Calculated properties

We ran GGA-PBEsol on Cu2GaAlO4 (P-3m1) (-1% biaxial strain in the (0001) plane) (remark: doubtful) and found that its mh* (harmonic average over directions) is 4.133 m0.